With r2SCAN+rVV10//rev-vdW-DF2, we obtain for WO₂Cl₂* + Si(CH₃)₃* → WO₂Cl* + SiCl(CH₃)₃* on W(110) (remark: this method puts whole depositions too far uphill; a pose with a barely broken bond is lower) a ΔE of reaction with adsorbates at infinite separation of 1.04 eV.
With optB88-vdW//rev-vdW-DF2, we obtain for the reaction Si2H6* → 2 SiH3* on Ni/Si-terminated NiSi(111) precovered with 1.9 (EtCp) per nm² (cell cross-section 1.54 nm^2) (remark: not checked against measurements) a ΔE of reaction with adsorbates at infinite separation of -1.37 eV.
With optB88-vdW//rev-vdW-DF2, we obtain for Al(CH₃CH(CH₂)CH₃)(Cp)(ads) → Al(Cp)(ads) + CH₃CH(CH₂)CH₃(ads) on Ni₂Al₃(101̄1) (Al termination) (remark: this method puts whole depositions too far uphill) a ΔE of reaction with adsorbates at infinite separation of -0.37 eV.
Calculations on the reaction O-Sb(NMe2)2* + H → O-Sb(NMe2)* + HNMe2 (ligand's removal by a hydrogen atom; following O-H* + Sb(NMe2)3 → O-Sb(NMe2)2* + HNMe2; the grafted Sb is bonded to one O of the surface) on hydroxylated α-cristobalite SiO₂(101) with 4.9 single silanols per nm² (periodic surface cell, 1.63 nm²) with RPBE//r2SCAN+rVV10 (remark: not checked against measurements) yield an overall reaction energy, from separated reactants to separated products of -1.99 eV.
Calculations on the reaction IrO(hfac)* → Ir(hfac)* + O* on the iridium (100) surface (hfac: hexafluoroacetylacetonate) with r2SCAN+rVV10//rev-vdW-DF2 (remark: this method puts whole depositions too far uphill) yield a ΔE of reaction with adsorbates at infinite separation of -0.14 eV.
With rev-vdW-DF2//r2SCAN+rVV10, we obtain for the reaction SnH3* + H* → SnH2* + H2(g) (elimination from an adsorbed fragment; the group's H leaves with the other site's H) at two bonded surface atoms (Ge-SnH3 and Ge-H) on otherwise hydrogen-terminated Ge(110) surface (periodic surface cell, 1.36 nm²) (remark: not checked against measurements) an E_rxn to fully separated products of 0.80 eV, a surface reaction energy excluding product desorption of 0.74 eV and a product desorption energy of 0.07 eV.
Calculations on the reaction Si-H* + SiH2(NMe2)2 → Si-SiH2(NMe2)* + HNMe2 (ligand exchange on a hydrogen-ended surface) on H-terminated Si(100)-(2×1) with one H per dimer atom (slab area 1.18 nm² per cell) with HSE06-D3(BJ)//r2SCAN+rVV10 with a ωB97M-V cluster correction (remark: not checked against measurements; the by-product is still bonded) yield an E(adsorbed products before desorption) − E(separated reactants) of 0.46 eV.
With rev-vdW-DF2, we obtain for the reaction Pt(CH2)(CH3)(cod)* → Pt(CH3)(cod)* + CH2* on Pt(111) (cod: 1,5-cyclooctadiene) (remark: this method puts whole depositions too far uphill; an adsorbate's ring lies on the surface, and has nearly left its metal) a ΔE of reaction with adsorbates at infinite separation of -0.35 eV.
With rev-vdW-DF2, we obtain for *RuF₅ + *AlH₃ → *AlH₃F + *RuF₄ on the mixed Al/Ru-terminated RuAl(110) surface (remark: this method puts whole depositions too far uphill) a ΔE of reaction with adsorbates at infinite separation of -1.55 eV.
With HSE06-D3(BJ)//r2SCAN+rVV10, we obtain for the etch step *OH + *OH → *O + H2O(g) (H2O forming from OH and a neighbouring OH; once the site has reacted with 2 HF) on bare bixbyite In2O3(111) (1.78 nm² cell) (remark: not checked against measurements; the initial surface may have a lower form) a reaction energy (products separated) of 2.67 eV.
With optB88-vdW//rev-vdW-DF2, we obtain for the reaction SiH3CH3* → SiH2CH3* + H* on Co/Si-terminated CoSi(100) precovered with 3.4 CH2CHCH2 per nm² (1.17 nm² cell) (remark: not checked against measurements; the layer rearranges into a higher form than its reference, and a lower one may exist) a ΔE of reaction with adsorbates at infinite separation of 0.05 eV.
Calculations on the ligand transfer O* + PCl3 → O-PCl2* + Cl*, which hands Cl to a top Y atom (originally bonded to 5 O) on bare (111) facet of bixbyite-structured Y₂O₃ (1.94 nm^2 surface supercell) with rev-vdW-DF2//r2SCAN+rVV10 (remark: not checked against measurements; the ligand ends on another atom) yield an energy of the product relative to the separated reactants of -3.29 eV and a reaction energy relative to the separated reactants, at the most favorable site found of -3.77 eV.